As2Se3 (amorphous), reaction Se-Se + HCl → Se-Cl + H-Se of one molecule with one Se-Se bond, at one 2.35 Å bond picked for a low transition state and for a low product, with the attacked Se bonded to 1 Se and 1 As, and the leaving Se to 1 Se and 1 As at an angle of 92° to the bond, with the molecule beside it, before it reacts by r2SCAN+rVV10 (remark: a learned potential made the glass) => attacked selenium to leaving selenium distance 2.37 angstrom, distance from the molecule-derived Cl to the attacked Se site 3.86 angstrom, distance between the attacking molecule's chlorine and the transferring hydrogen 1.33 angstrom, leaving Se–transferred H separation 2.12 angstrom